Computed values

Si (Fd-3m, No. 227), intrinsic stacking fault (ISF) on (111), under 3% tensile strain along the plane's normal, counting the work against that constant stress, repeated every 45 Å by TASK on r²SCAN geometries (remark: not checked against measurements) → calculated band gap without the fault 0.961 eV
SiC (F-43m, No. 216), antiphase domain boundary on (110), after sliding sideways from the ideal structure, under 2% compressive biaxial strain in the plane, repeated every 30 Å by HSE06 on r²SCAN geometries (remark: not checked against measurements) → calculated band gap without the fault 1.980 eV
CdSe (cadmium selenide) (P63mc, No. 186), IDB* configuration of the (10-10) inversion domain boundary, after sliding sideways from the ideal structure, repeated every 30 Å by HSE06 on r²SCAN geometries (remark: not checked against measurements) → calculated band gap without the fault 1.545 eV
CdS (cadmium sulfide) (P63mc, No. 186), I2-type BSF on (0001), under 2% tensile biaxial strain in the plane, repeated every 46 Å by TASK on r²SCAN geometries (remark: not checked against measurements) → calculated band gap without the fault 2.704 eV
Ge (Fd-3m, No. 227), coherent twin boundary with (111) as the twin plane, under 3% compressive strain along the plane's normal, counting the work against that constant stress, repeated every 35 Å by HSE06 on r²SCAN geometries (remark: not checked against measurements) → calculated band gap without the fault 0.343 eV
GaN (gallium nitride) (F-43m, No. 216), embedded four-layer slab with hexagonal stacking on (111), both faces together, repeated every 49 Å by TASK on r²SCAN geometries (remark: not checked against measurements) → calculated band gap without the fault 2.884 eV
ZnTe (zinc telluride) (F-43m, No. 216), embedded four-layer slab with hexagonal stacking on (111), both faces together, repeated every 57 Å by HSE06 on r²SCAN geometries (remark: not checked against measurements) → calculated band gap without the fault 2.238 eV
BeSe (beryllium selenide) (F-43m, No. 216), three-layer twin on (111), both faces together, repeated every 54 Å by HSE06 on r²SCAN geometries (remark: not checked against measurements) → calculated band gap without the fault 3.487 eV
ZnSe (zinc selenide) (F-43m, No. 216), three-layer twin on (111), both faces together, repeated every 59 Å by HSE06 on r²SCAN geometries (remark: not checked against measurements) → calculated band gap without the fault 2.420 eV
AlN (aluminum nitride) (F-43m, No. 216), coherent twin boundary with (111) as the twin plane, a rotation twin, repeated every 36 Å by HSE06 on r²SCAN geometries (remark: not checked against measurements) → calculated band gap without the fault 4.544 eV
InSb (indium antimonide) (F-43m, No. 216), extrinsic-type stacking fault on the (111) plane, repeated every 49 Å by HSE06 on r²SCAN geometries (remark: the cell has little or no gap) → calculated band gap without the fault 0.251 eV
InAs (F-43m), extrinsic stacking fault on (111), repeated every 56 Å by HSE06 on r²SCAN geometries (remark: the cell has little or no gap) → calculated band gap without the fault 0.345 eV
GaAs (gallium arsenide) (P63mc, No. 186), prismatic-plane stacking fault on (11-20), with a shift of 1/2[1-101], repeated every 30 Å by DFT (r2SCAN) (remark: not checked against measurements) → calculated band gap without the fault 0.964 eV
GaP (gallium phosphide) (F-43m, No. 216), intrinsic stacking fault (ISF) on (111), under 3% compressive strain along the plane's normal, counting the work against that constant stress, repeated every 52 Å by HSE06 on r²SCAN geometries (remark: not checked against measurements) → calculated band gap without the fault 1.977 eV
C (Fd-3m, No. 227), embedded four-layer slab with hexagonal stacking on (111), both faces together, repeated every 51 Å by TASK on r²SCAN geometries (remark: not checked against measurements) → calculated band gap without the fault 4.326 eV